DFT results

- CoSiF6 in R-3: r2SCAN+U atomic volume 11.1 A^3/atom
- BaPb2F6 in I4/mmm: hybrid DFT (HSE06) theoretical minimum direct band gap 6.06 eV
- orthorhombic LiBe2P2N5 in Cmc2_1: an optimally tuned hybrid (PBE-based) offset of the lowest direct gap above the band gap, calculated with the optimally tuned hybrid 0.11 eV, short-range HFX fraction α_SR (tuned) 27.9 %, quadratic spread of the Wannier function used to tune the functional 1.20 Å²
- cubic ErAu3 in Pm-3m: DFT-PBE enthalpy of formation -0.57 eV atom⁻¹